Computed values

Formula & Case & Functional & Remark & Projectile depth position (t = 66.1 fs) [Å] & Projectile depth position (t = 105 fs) [Å] & Projectile depth position (t = 188.7 fs) [Å] & Projectile depth position (t = 272.4 fs) [Å] & Projectile depth position (t = 353.4 fs) [Å] & Projectile depth position (t = 437.4 fs) [Å] \\
\hline
Si(100)-(2×1), with one F on each dimer atom & one impact of a neutral 35 eV Ar atom, incident along the normal, aimed at a point 0.1 Å from the highest atom, which is F, on a line that passes 0.11 Å from F 1.5 Å above the top and 0.60 Å from Si at the top, slab at 0 K, depths below the host's highest atom, negative above it & r2SCAN molecular dynamics & one trajectory, not a mean & -1.72 & -1.29 & -1.09 & -1.55 & -2.40 & -3.43 \\